Simulation summary

crystal	symmetry	measured	method	result
Pd5Ti3	P4/mmm	-	r2SCAN meta-GGA	11 component of the elastic stiffness tensor in Voigt notation 210 GPa; 12 component of the elastic stiffness tensor in Voigt notation 184 GPa; 13 component of the elastic stiffness tensor in Voigt notation 133 GPa; 33 component of the elastic stiffness tensor in Voigt notation 274 GPa; 44 component of the elastic stiffness tensor in Voigt notation 59.9 GPa; 66 component of the elastic stiffness tensor in Voigt notation 97.7 GPa
Zr2HfMg3N6	C2/m	-	r2SCAN meta-GGA	minimum hafnium–nitrogen bond distance d_min 2.20 Å; minimum zirconium–nitrogen bond distance d_min 2.22 Å; minimum magnesium–nitrogen bond distance d_min 2.27 Å
Zr2NiSrN4	Cmcm	-	HSE06 hybrid DFT	calculated VBM–CBM gap 0.00 eV
Gd2CuSe4O12	P2_1/c	-	r²SCAN+U	average spin moment per Gd atom including induced moments 7 μ_B; average spin moment per Cu atom including induced moments 1 μ_B
ZnAu8Ge2	C2/m	-	r2SCAN meta-GGA	calculated VBM–CBM gap 0.00 eV
RbTl2Br4	P2/m	-	r²SCAN+rVV10	magnetic moment per atom 0.00 μB per atom
Ni3V2Si	R-3m	-	r2SCAN meta-GGA	E_f -0.43 eV per atom
Zn2P2S6	C2/m	density = 3.24 g/cm³ (monoclinic, calculated from lattice parameters, X-ray)	r²SCAN+rVV10	hull distance 0.0 meV/atom; cohesion energy 3.42 eV per atom; ρ 3.23 g/cm^3
Ni2ZnAl	P4/mmm	-	r2SCAN meta-GGA	11 component of the elastic stiffness tensor in Voigt notation 301 GPa; 12 component of the elastic stiffness tensor in Voigt notation 48.3 GPa; 13 component of the elastic stiffness tensor in Voigt notation 167 GPa; 33 component of the elastic stiffness tensor in Voigt notation 186 GPa; 44 component of the elastic stiffness tensor in Voigt notation 130 GPa; 66 component of the elastic stiffness tensor in Voigt notation 12.9 GPa
CsReBr6	C2/c	-	r²SCAN+rVV10	Fermi-level DOS including spin-orbit effects 0.48 per eV per atom
Ag2SrP4O12	P4/nbm	-	r2SCAN meta-GGA	K_0 77 GPa
CdPbSr2Cl8	P2/m	-	r²SCAN+rVV10	atomic volume 29.7 Å³ per atom
SnAgMg6	P4/mmm	-	r2SCAN meta-GGA	minimum magnesium–silver bond distance d_min 3.04 Å; NN Mg–Mg separation 3.04 Å; minimum magnesium–tin bond distance d_min 3.09 Å
NpEuO3	Pnma	-	HSE06 hybrid DFT	calculated VBM–CBM gap 1.61 eV
TiHfB3	Cmcm	-	r2SCAN meta-GGA	K_0 238 GPa
ZrSrRb2Se4	P2/m	-	r²SCAN+rVV10 shifted to the HSE06 gap	calculated offset of the absorption onset above the band gap 0.25 eV; photon energy at which the direct absorption coefficient reaches 10 μm⁻¹ 2.87 eV; α_direct at λ = 589 nm 2.0 per μm; ideal solar cell efficiency η (thickness L = 0.5 μm, direct absorption) 21.7 %